According to PBEsol, ZnRuGa (Pmmm) has a minimum optical phonon frequency ω_min at the Γ point (imaginary modes negative) of 108.2 cm^-1, an electron-phonon coupling constant λ of 0.219 and an electron mean free path λ (300 K) of 14.92 nm.
At the GAM level, TaTiFe4 (F-43m) (remark: doubtful) shows a computed VBM–CBM gap of 0.0 eV.
According to SevenNet-0 (machine-learned potential), Cd4Hg2S3TeSe2 (Cm) ((001) biaxial strain, ε = -2.4%) has an elastic strain energy of 7.176 meV atom⁻¹ and a ⟨σ∥⟩ (tension positive) of -1.637 GPa.
According to HSE06, SrCa2AuN (P4/mmm) has a N(E) within ~0.2 eV of EF of 0.432 states/eV per atom.
At the PBEsol level, BaO (P42/mnm) shows an elastic constant C11 of 38.79 GPa, an elastic constant C12 of 43.52 GPa, an elastic constant C13 of 53.64 GPa, an elastic constant C33 of 86.09 GPa and an elastic constant C44 of 12.87 GPa.
At the PBEsol level, Cs2MgI2Br2 (I4/mmm) shows a V/N of 39 Å³ per atom.
According to r2SCAN+D3(BJ)-ATM, BrF5 (Cmc21) (P = 4.5 GPa) has a computed minimum vertical band gap of 4.019 eV.
At the PBEsol level, CdMoN2 (P63mc) shows a N(E) within ~0.2 eV of EF of 0.150 states/eV per atom, a Voigt–Reuss–Hill shear modulus of 90.91 GPa, a Young's modulus (Voigt–Reuss–Hill average) of 237.1 GPa, an elastic constant C11 of 398.3 GPa, an elastic constant C12 of 139.1 GPa and an elastic constant C13 of 83.63 GPa.
At the PET-OMAD-S (machine-learned potential) level, SrAl2SnSi (I4mm) (remark: doubtful: it relaxed to a cell whose proportions differ from the given one's by over 8%) shows an incompressibility of 43 GPa.
At the LDA level, HfIrCuAl (F-43m) shows a N(E) within ~0.2 eV of EF of 0.597 states/eV per atom and a mean Fermi speed of 4.126 10⁵ m/s.
At the r²SCAN level, Ag2CdI4 (P-42m) shows a ΔEf of -0.6 eV atom⁻¹.
At the GFN1-xTB (tight binding) level, NiSi2 (Fm-3m) (uniaxial strain ε = +3% along [110]) shows a minimum optical phonon frequency ω_min at the Γ point (imaginary modes negative) of 136.3 cm^-1.
According to PET-OMAD-S (machine-learned potential), YSc5WO12 (P1) (+2% biaxial strain in the (001) plane, other dimensions held) has an elastic strain energy of 10.72 meV atom⁻¹ and a ⟨σ∥⟩ (tension positive) of 7.059 GPa.
Experimentally, unstrained MgTiO3 (R-3) has a static permittivity of 17 (ceramic, at 1 MHz). At the r²SCAN level, geikielite (MgTiO3) (uniaxial strain ε = -2.4% along [1-100]) shows a static relative permittivity of 17.
At the HSE06 level, PbSiS2Se2 (C2) shows a computed minimum vertical band gap of 1.695 eV and a directionally averaged hole effective mass (harmonic mean) of 0.697 mₑ.
At the PBEsol level, B3N2P (I-4m2) (uniaxial strain ε = +4.5% along [100]) shows a lattice constant c of 11.73 Å, a volumetric mass density of 3.226 g cm⁻³, a mean nearest-neighbour (NN) spacing of 1.673 Å, a minimum first-shell distance around P of 1.862 Å, a longest P–neighbour distance in the first coordination sphere of 1.893 Å and a mean lateral strain ε_lat of -0.620 %.